Simulation summary

## MnFeGa2 in P4/mmm, (111) surface
the study of adsorption in BEEF-vdW (on RPBE's structures) results
spread of the adsorption energy of O over BEEF-vdW's ensemble: 0.30 eV
spread of the adsorption energy of N over BEEF-vdW's ensemble: 0.32 eV
spread of the adsorption energy of N less that of O over BEEF-vdW's ensemble: 0.18 eV

## NaCo4O8 (0001) in R-3m, no. 166
the study of adsorption in BEEF-vdW (on RPBE's structures) results
spread of the adsorption energy of O over BEEF-vdW's ensemble: 0.15 eV

## ZrMoN in P4/nmm, (001) surface
the study of adsorption in BEEF-vdW (on RPBE's structures) results
spread of the adsorption energy of O over BEEF-vdW's ensemble: 0.39 eV

## Fe2Co3 (110) in I4/mmm, no. 139
the study of adsorption in BEEF-vdW (on RPBE's structures) results
spread of the adsorption energy of O over BEEF-vdW's ensemble: 0.21 eV

## FeAl (110) in P4/mmm, no. 123
the study of adsorption in BEEF-vdW (on RPBE's structures) results
spread of the adsorption energy of O over BEEF-vdW's ensemble: 0.37 eV
spread of the adsorption energy of N over BEEF-vdW's ensemble: 0.33 eV
spread of the adsorption energy of N less that of O over BEEF-vdW's ensemble: 0.38 eV

## L21 YAg2In (110)
the study of adsorption in BEEF-vdW (on RPBE's structures) results
spread of the adsorption energy of O over BEEF-vdW's ensemble: 0.23 eV

## C14 Laves phase YRe2 (0001)
the study of adsorption in BEEF-vdW (on RPBE's structures) results
spread of the adsorption energy of O over BEEF-vdW's ensemble: 0.21 eV

## Chevrel Mo3Se4 (10-11)
the study of adsorption in BEEF-vdW (on RPBE's structures) results
spread of the adsorption energy of O over BEEF-vdW's ensemble: 0.37 eV
spread of the adsorption energy of OOH over BEEF-vdW's ensemble: 0.43 eV
spread of the adsorption energy of O less that of OOH over BEEF-vdW's ensemble: 0.20 eV

## Dy2Fe17C3 (11-20) in R-3m, no. 166
the study of adsorption in BEEF-vdW (on RPBE's structures) results
spread of the adsorption energy of O over BEEF-vdW's ensemble: 0.39 eV
spread of the adsorption energy of C over BEEF-vdW's ensemble: 0.30 eV
spread of the adsorption energy of C less that of O over BEEF-vdW's ensemble: 0.58 eV

## Au5Sn2 (001) in C2/c, no. 15, slab: large
the study of adsorption in BEEF-vdW (on RPBE's structures) results
spread of the adsorption energy of O over BEEF-vdW's ensemble: 0.32 eV
spread of the adsorption energy of OH over BEEF-vdW's ensemble: 0.11 eV
spread of the adsorption energy of O less that of OH over BEEF-vdW's ensemble: 0.28 eV

## TaNbN in P4/nmm, (001) surface, slab: large
the study of adsorption in BEEF-vdW (on RPBE's structures) results
spread of the adsorption energy of O over BEEF-vdW's ensemble: 0.42 eV

## Co2InSn in Fm-3m, (110) surface
the study of adsorption in BEEF-vdW (on RPBE's structures) results
spread of the adsorption energy of O over BEEF-vdW's ensemble: 0.35 eV

## Mn2CoGa (001) in Imm2, no. 44
the study of adsorption in BEEF-vdW (on RPBE's structures) results
spread of the adsorption energy of O over BEEF-vdW's ensemble: 0.26 eV
spread of the adsorption energy of N over BEEF-vdW's ensemble: 0.32 eV
spread of the adsorption energy of N less that of O over BEEF-vdW's ensemble: 0.30 eV

## CsCl-type ScCo (110)
the study of adsorption in BEEF-vdW (on RPBE's structures) results
spread of the adsorption energy of O over BEEF-vdW's ensemble: 0.30 eV
spread of the adsorption energy of N over BEEF-vdW's ensemble: 0.28 eV
spread of the adsorption energy of N less that of O over BEEF-vdW's ensemble: 0.32 eV

## Sr2Cu3O5 (111) in Cmmm, no. 65
the study of adsorption in BEEF-vdW (on RPBE's structures) results
spread of the adsorption energy of O over BEEF-vdW's ensemble: 0.27 eV
spread of the adsorption energy of OH over BEEF-vdW's ensemble: 0.38 eV
spread of the adsorption energy of O less that of OH over BEEF-vdW's ensemble: 0.28 eV

## Fe2Co3Ge in Immm, (001) surface, slab: large
the study of adsorption in BEEF-vdW (on RPBE's structures) results
spread of the adsorption energy of O over BEEF-vdW's ensemble: 0.20 eV